monoclinic Sr8In2Sn [C2/m, #12] | r²SCAN | 5p-projected electron count per Sn site in the occupied bands: 4.3 | normalized first moment of the occupied Sn 5p projected density of states about EF: -1.62 eV
tetragonal Pt8Al [I4/mmm, #139] | r²SCAN | Pt 5d projected DOS at the Fermi level (states/eV per Pt atom): 0.98 | Al 3p projected DOS at the Fermi level (states/eV per Al atom): 0.11
tetragonal SrPt3Ge [I4mm, #107] | r²SCAN | mean Sr Bader volume: 16.8 Å^3 | mean Pt Bader volume: 21.9 Å^3 | mean Ge Bader volume: 14.0 Å^3
TaSbF10 [P-1] | r2SCAN+rVV10 | hole effective mass at 6° from the a axis: 12 m0 | effective mass of holes at 7° to the ac-plane normal: 19 m0
hexagonal BaLa2Si6 [P6/mmm, #191] | r²SCAN | absorptive part of the interband relative permittivity at 0.5 eV: 79 | absorptive part of the interband relative permittivity at 0.75 eV: 46 | absorptive part of the interband relative permittivity at 1 eV: 39 | absorptive part of the interband relative permittivity at 1.25 eV: 31 | absorptive part of the interband relative permittivity at 1.5 eV: 20 | absorptive part of the interband relative permittivity at 2 eV: 10
orthorhombic SrBe2Si2O7 [Pmn21, #31] | r²SCAN | electron effective mass along a: 0.45 m0 | electron mass parallel to the b-axis: 0.47 m0 | me* along c: 0.49 m0
orthorhombic YZrCo6B4 [Pmmm, #47] | r²SCAN | free-carrier plasma frequency: 2.94 eV | vF,rms: 4.18 ×10⁵ m/s | figure of merit ρ0λ: 24.9 ×10⁻¹⁶ Ω m² | lowest plasma frequency ωp: 2.04 eV | ħω_p (max): 4.17 eV | best-axis ρλ: 13.1 ×10⁻¹⁶ Ω m²
monoclinic K4IrO4 [C2/m, #12] | r²SCAN | 3p-projected electron count per K site in the occupied bands: 5.9 | centre of gravity of the occupied K 3p states with respect to the top of the valence band: -13.82 eV | 5d-projected electron count per Ir site in the occupied bands: 6.6 | centre of gravity of the occupied Ir 5d states with respect to the top of the valence band: -3.83 eV | 2p-projected electron count per O site in the occupied bands: 5.0 | centre of gravity of the occupied O 2p states with respect to the top of the valence band: -2.90 eV
tetragonal Rb2PbI2F2 [I4/mmm, #139] | r2SCAN+rVV10 | electric field gradient Vzz at Rb: 1.97 ×10²¹ V/m² | quadrupole asymmetry parameter for rubidium: 0.00 | absolute value of the nuclear quadrupole coupling constant of rubidium: 6.36 MHz | highest Rb NQR frequency: 3.18 MHz | electric field gradient Vzz at Pb: -23.2 ×10²¹ V/m² | quadrupole asymmetry parameter for lead: 0.00
triclinic CuC5NH3I4 [P-1, #2] | r²SCAN | r2SCAN-calculated gap in the absence of spin-orbit effects: 1.22 eV
La7Pt2Au2 [Imm2] | r²SCAN | 5d-projected electron count per Au site in the occupied bands: 9.5 | normalized first moment of the occupied Au 5d projected density of states about EF: -5.05 eV
rhombohedral Zn3GaB6PO12 [R3m, #160] | r²SCAN | electric field gradient Vzz at P: 5.00 ×10²¹ V/m² | quadrupole asymmetry parameter for phosphorus: 0.00
rhombohedral PbY2Br2 [R-3m, #166] | r2SCAN+rVV10 | electric field gradient Vzz at Pb: -1.54 ×10²¹ V/m² | quadrupole asymmetry parameter for lead: 0.00 | electric field gradient Vzz at Y: 1.75 ×10²¹ V/m² | quadrupole asymmetry parameter for yttrium: 0.00 | electric field gradient Vzz at Br: -4.82 ×10²¹ V/m² | quadrupole asymmetry parameter for bromine: 0.00
monoclinic C14H14AgClN4O6 [C2/c, #15] | r2SCAN+rVV10 | 4d-projected electron count per Ag site in the occupied bands: 9.8 | centre of gravity of the occupied Ag 4d states with respect to the top of the valence band: -1.89 eV | 2p-projected electron count per C site in the occupied bands: 2.7 | centre of gravity of the occupied C 2p states with respect to the top of the valence band: -5.78 eV | 2p-projected electron count per O site in the occupied bands: 4.7 | centre of gravity of the occupied O 2p states with respect to the top of the valence band: -3.73 eV
triclinic barium hexafluoroarsenate [P-1, #2] | HSE | theoretical band-gap energy: 8.0 eV
monoclinic La2CoCrO6 [P21/c, #14] | r2SCAN+U | mean La Bader volume: 16.9 Å^3 | mean Co Bader volume: 7.1 Å^3 | mean Cr Bader volume: 7.3 Å^3 | mean O Bader volume: 11.1 Å^3
tetragonal PaPuS4 [P4/mmm, #123] | r²SCAN | V/N: 23 Å^3/atom
rhombohedral HgMn3Cl8 [R-3m, #166] | r2SCAN+U+rVV10 shifted to the HSE06 gap | ordinary index no at 589 nm (E ⊥ c): 1.93 | refractive index along the c axis at 589 nm: 1.86
orthorhombic Ca3In3Ga8 [Immm, #71] | r²SCAN | reflectance (λ = 450 nm): 66 % | reflectance (λ = 550 nm): 65 % | reflectance (λ = 633 nm): 65 % | reflectance (λ = 650 nm): 65 %
CaCu5 [R32] | r²SCAN | B0: 90 GPa
Ir3S8 [R-3] | r²SCAN | net spin moment: 0.0 μB per atom
ZrVF6 [Fm-3m] | r2SCAN+U | paramagnetic Curie temperature θp: -23 K
Ti2CTe [P63/mmc] | r²SCAN | 3d-projected electron count per Ti site in the occupied bands: 2.9 | normalized first moment of the occupied Ti 3d projected density of states about EF: -2.60 eV | 2p-projected electron count per C site in the occupied bands: 3.4 | normalized first moment of the occupied C 2p projected density of states about EF: -3.43 eV | 5s-projected electron count per Te site in the occupied bands: 1.7 | normalized first moment of the occupied Te 5s projected density of states about EF: -12.57 eV
orthorhombic Ti3Sb2 [Pnma, #62] | r²SCAN | net spin moment: 0.0 μB per atom
monoclinic TiIrIn [C2/m, #12] | r²SCAN | real part ε1 of the complex permittivity for 633 nm light: 2.3 | imaginary part of the dielectric function at 633 nm: 19
monoclinic KMoOCl4 [P21/c, #14] | r2SCAN+U+rVV10 | V/N: 24 Å^3/atom
monoclinic KCaPu2Br8 [P2/m, #10] | r2SCAN+rVV10 | Ca–Br nearest-neighbor distance: 2.86 angstrom | Pu–Br nearest-neighbor distance: 2.91 angstrom | K–Br nearest-neighbor distance: 3.16 angstrom
C9H13NOS2 [P21/m] | r2SCAN with spin–orbit coupling | valence-band spin-splitting energy: 0.00 meV | linear-in-k valence-band spin-splitting parameter: 0.00 eV Å | magnitude of the conduction-band spin splitting: 0.00 meV | linear spin-splitting coefficient of the conduction band: 0.00 eV Å
La2S6O21 [P-1] | r²SCAN | 2p-projected electron count per O site in the occupied bands: 4.8 | centre of gravity of the occupied O 2p states with respect to the top of the valence band: -2.93 eV
WMo6Cr [P4/mmm] | r²SCAN | CIE L*: 82 | a* (CIELAB colour): -2 | b* coordinate in CIELAB colour space: 1 | chroma C*: 2
Zr3CTe [Cmcm] | r²SCAN | mean Zr Bader volume: 16.2 Å^3 | mean C Bader volume: 15.4 Å^3 | mean Te Bader volume: 30.4 Å^3
tetragonal La2FeRh3As4 [P-4m2, #115] | r²SCAN | electric field gradient Vzz at La: 1.50 ×10²¹ V/m² | quadrupole asymmetry parameter for lanthanum: 0.36 | absolute value of the nuclear quadrupole coupling constant of lanthanum: 7.46 MHz | highest La NQR frequency: 1.58 MHz | electric field gradient Vzz at Fe: -2.62 ×10²¹ V/m² | quadrupole asymmetry parameter for iron: 0.00